orthorhombic Al₃InO₄ [Amm2, no. 38] | SevenNet-l3i5 (machine-learned potential) (remark: doubtful: the cell and its end members may not have kept one structure) | formation energy referenced to the I4/mmm phases of InO and AlO: -33.77 meV/atom